First-principles data

Compound & System & Functional & Computed E$_{g}$ (direct) [eV] \\
\hline
antifluorite Mg$_{2}$C & (111) slab, 9.4 Å thick layer & BEEF-vdW & 0.438 \\